Computed values

Calculations on CoPtO3 (R-3) with r2SCAN+U yield a density ρ of 9.28 g/cm3.
Calculations on orthorhombic ReOs2Bi3O11 (Pnnn) with r²SCAN yield a maximum local moment m_max of 0.56 μ_B, a saturation magnetisation μ_0M_s of 0.00 T, a magnitude of the spin polarisation of the Fermi-level density of states of 0.00 % and an energy of the lowest non-ferromagnetic order relative to the ferromagnetic state of -21 meV per magnetic atom.